DFT results

With RPBE ΔSCF on r²SCAN+rVV10 geometries, we obtain for a surface Ta atom (bonded to 5 N, and to C of the adsorbate; 0.6 Å below the adsorbate-free surface's top heavy atom; one of 2 alike) beside reacted CF2 (split into C (on N and Ta) and 2 × F (on Ta)) on bare cubic TaN(100), distorted (coverage 0.65 per nm²) (remark: its lab check passed, but had no case like this; the thin slab distorts; the surface is metastable, as it has a lower form; the slab is probably too thin, so it may be 0.4 eV off; other products may be lower) a core-level Ta 4f7/2 binding-energy shift (relative to the substrate's own line) of -0.06 eV.
Calculations on a Ta atom (bonded to 5 Cl, and to F of the surface) of intact adsorbed TaCl5 on fluorine-passivated Si(100)-2×1 surface with a single F on every dimer atom (coverage 0.85 per nm²) with PBEsol ΔSCF on r²SCAN+rVV10 geometries (remark: not checked against measurements; less sure, as electrons probably drifted into a level that the hole pulls down; less sure for a transition metal in a compound) yield a core-level Ta 4f7/2 binding-energy shift (relative to Ta bonded to 5 Cl in gaseous TaCl5) of -1.13 eV.